Simulation summary

compound & symmetry & case & functional & remark & result \\
\hline
gas-phase ion-pair formation e⁻ + Hf(OMe)4(PMe3) → Hf(OMe)4⁻ + PMe3⁺ + e⁻ & - & - & r2SCAN-D4//ωB97X-D3(BJ) & not checked against measurements & thermochemical threshold energy at 0 K 8.63 eV \\
Si & - & complex of manganese at an interstitial site and a substitutional gold dopant, charge 0, spin 2, about Cs symmetry, nucleus: Si with 4 Si at 2.35 to 2.42 Å and 1 Mn at 2.77 Å, 2.77 Å from the atom with the most spin & hybrid DFT (HSE06) & sensitive to the k-mesh & net spin on the atom (in its Voronoi cell) 0.025 electrons; net s spin on the atom (in its PAW sphere) 0.002 electrons; net p spin on the atom (in its PAW sphere) 0.006 electrons; net d spin on the atom (in its PAW sphere) 0.002 electrons \\
reaction of WCl$_{6}$ with H$_{2}$O$_{2}$ to form W(OOH)Cl$_{5}$ and HCl in the gas phase & - & - & ωB97M-V//ωB97X-D3(BJ) (ωB97X-V for some structures) & this method missed its lab check on activation energies & activation enthalpy at 298 K (from separated reactants, singlet path) 73.7 kJ/mol \\
bare (110) surface of GaAs & - & etch step *GaCl2 + HCl(g) → *GaCl2-Cl + H (on 1 As), where Cl is shared with Ga (HCl splitting its H-Cl bond; once the site has reacted with 2 HCl), simulation cell of 1.35 nm² & rev-vdW-DF2//r2SCAN+rVV10 & not checked against measurements & adsorption energy before reaction (negative if bound) -0.37 eV; reaction energy (from the separated reactants to the product) -0.76 eV \\
AlSb (F-43m) with Mg on 6.25% of the Al sites (1.1×10²¹ cm⁻³) & - & periodic array of neutral dopants, at the undoped r2SCAN+rVV10 lattice, no spin-orbit coupling & DFT (r2SCAN) & not checked against measurements & band velocity relative to the undoped band's (corrected for the array's band folding, at the Fermi surface) 0.94; spectral weight kept by the unfolded band (at the Fermi surface) 82 %; share of the band on Mg (at the Fermi surface) 1.0 %; share of the band on the replaced atom before doping (at the Fermi surface) 0.9 % \\
gaseous GaMe3(NH3) & - & name: amminetrimethylgallium & binary-encounter-Bethe (BEB) theory on G0W0 levels//ωB97X-D3(BJ) & not checked against measurements & electron energy at the peak of the ionization cross section 72 eV \\
zinc-blende GeSi & F-43m & complex of a vacancy on the silicon sublattice and a substitutional antimony impurity at the silicon site, ordered alloy, total magnetic moment 0 μB for q = +1 and 1 μB for q = 0 & HISS & the same atoms are lower as another defect; a lower electronic state was found; the spin is unsure; such values missed their lab check & relaxation energy (charge +1, from the geometry of charge 0) 0.13 eV; Huang Rhys factor (charge +1, from the geometry of charge 0) 10; effective phonon energy (charge +1, along the +1/0 configuration coordinate) 13 meV; relaxation energy (charge 0, from the geometry of charge +1) 0.14 eV; Huang Rhys factor (charge 0, from the geometry of charge +1) 11; effective phonon energy (charge 0, along the +1/0 configuration coordinate) 13 meV \\
decomposition of surface-bound RhF$_{6}$ to surface-bound RhF$_{5}$ and F on Si-terminated MnP-type RhSi(011) (b < a < c) bearing an I precoverage of 7.6 per nm² & - & in-plane cell area 1.58 nm² & harmonic transition-state theory on rev-vdW-DF2 & this method missed its lab check on clean surfaces' barriers; the layer rearranges into a higher form than its reference, and a lower one may exist; any barrier to entering the layer is left out; may be too fast, as any rise to the separated fragments isn't counted & log10 of the reaction probability per collision from the gas (300 °C, if the layer doesn't block it) 0.0 \\
Sb_3 on hydroxylated monoclinic HfO$_{2}$(-111) (2.3 terminal, 2.3 bridging OH per nm²) & - & lowest-energy isomer identified, without surface reaction & r2SCAN+rVV10 & this method missed its lab check & binding energy per atom against isolated adatoms (positive if bound) 1.29 eV; energy to detach one atom as an isolated adatom 1.71 eV; binding energy per atom against free atoms (positive if bound) 2.19 eV \\
amorphous SiO$_{2}$ with a surface OH density of 4.1 nm⁻² & - & reaction (O)2Si(OEt)2* + H2O → (O)2Si(OH)(OEt)* + EtOH (co-reactant's ligand exchange; following O-H* + Si(OEt)4 → O-Si(OEt)3* + EtOH and then O-H* + O-Si(OEt)3* → (O)2Si(OEt)2* + EtOH; the grafted Si is bonded to two O of the surface), in-plane supercell area of 1.45 nm² & HSE06-D3(BJ)//r2SCAN+rVV10 & r2SCAN+rVV10 missed its lab check on barriers; one patch of a glass that a learned potential made & activation barrier (from the adsorbed state) 1.29 eV; transition-state energy (relative to the separated reactants) 0.82 eV; reverse barrier (from the adsorbed products) 1.29 eV \\
CH$_{3}$CHCHC on Al/Ru-terminated RuAl(110) & - & - & rev-vdW-DF2 & - & net Bader charge on the adsorbate -0.74 e; work function change on adsorption (one adsorbate per 1.01 nm²) -0.49 eV; highest harmonic wavenumber of the adsorbate 3024 cm-1 \\
corundum (Al$_{2}$O$_{3}$) & - & complex of a substitutional germanium impurity at the aluminum site and a substitutional fluorine impurity at the oxygen site, charge +1, spin 1/2, about C1 symmetry, nucleus: O with 3 Al at 1.85 to 1.99 Å and 1 Ge at 1.89 Å, 1.89 Å from the atom with the most spin & hybrid DFT (HSE06) & this charge is never the stable one & principal ¹⁷O hyperfine value (smallest in size) -76.3 MHz; principal ¹⁷O hyperfine value (middle in size) -76.4 MHz; principal ¹⁷O hyperfine value (largest in size) -133 MHz; core-polarization part of the isotropic ¹⁷O hyperfine coupling 14.2 MHz \\